crystal & case & theory & remark & d$_{TS}$(Mo–O), reacting atoms [Å] & d$_{TS}$(Cl–Si), reacting atoms [Å] & d$_{TS}$(Mo–Cl), reacting atoms [Å] & d$_{TS}$(O–Si), reacting atoms [Å] \\
\hline
amorphous SiO$_{2}$ with 4.1×10¹⁴ OH/cm² & reaction [C2H5O]* + MoCl5 → Cl* + [C2H5O]MoCl4 at a full inhibitor layer of ethanol (bound by EtOH + OH* → C2H5O* + H2O; 3.4 per nm²), 1.45 nm² supercell & r2SCAN+rVV10 & one patch of a glass that a learned potential made; the slab has a lower form & 1.91 & 2.20 & 2.57 & 2.40 \\